Calculations on In4PN3 (P-43m, #215) with MACE-MPA-0 (machine-learned potential) yield a modulus of rigidity (Hill average) of 37.30 GPa, a modulus of elasticity (Hill average) of 100.3 GPa, a single-crystal elastic constant C11 of 138.0 GPa, a single-crystal elastic constant C12 of 92.73 GPa, a single-crystal elastic constant C44 of 52.13 GPa and a ν_H of 0.345.
With DFT-PBEsol, we obtain for Si3CO8 (Cmmm, #65) an electron band mass of 0.53 mₑ.
With DFT (LDA), we obtain for HfNb2N3 (P-3m1, #164) a mean density of states in a window of roughly ±0.2 eV centred on E_F of 0.408 states/eV per atom.
With DFT-PBEsol, we obtain for CuGaTe2 (R3m) (on the lattice of CuAlTe2) a mean nearest-neighbour distance of 2.548 Å and an average Ga-site bond length (4 nearest neighbors) of 2.681 Å.
With HSE06@PBE, we obtain for Na2TaNbO6 (R3, #146) a computed band gap of 4.51 eV.
Calculations on Ta3Mn3Sb2 (Pmm2) with PET-OMat-S (machine-learned potential) (remark: without LO-TO splitting) yield a top zone-centre optical mode of 270 1/cm.
Calculations on Ba2HfCrO6 (I4/mmm) with PBE+U yield a cell parameter a of 5.723 Å and a unit-cell parameter c of 8.251 Å.
Calculations on Ni2H (R-3m, #166) (NM calculation) with DFT-PBE yield a relative energy E_rel (FM-initialized state taken as zero) of 2.77 meV per Ni atom.
Calculations on Y2O2Te (yttrium oxytelluride) (I4/mmm, #139) with PBE0@PBE yield a computed lowest direct bandgap of 3.759 eV.
Calculations on MoSSe (P6_3mc, #186) with r2SCAN+D3(BJ)-ATM yield an average volume per atom of 19.4 A^3/atom.
Calculations on PbHg4Se5 (Imm2) with vdW-DF2 (remark: doubtful: it includes the strain energy of another functional's geometry) yield a formation enthalpy of -0.12 eV per atom.
With DFT-PBEsol, we obtain for HfTiO2S2 (Cmmm, #65) an average volume per atom of 15.2 A^3/atom.